PBEsol ΔSCF on r2SCAN+rVV10 geometries predicts that a C atom (in C3H9Si; bonded to 3 H and Si; one of 3 alike) of the adsorbed product of the step O-H* + SiMe3Cl → O-SiMe3* + HCl on α-cristobalite SiO2(101) with 4.9 single silanols per nm² (coverage 0.61 per nm²) (remark: not checked against measurements; the product may have lower forms) has a C 1s binding energy shift relative to C bonded to 3 H and one Si in gas-phase SiMe3Cl of -0.60 eV.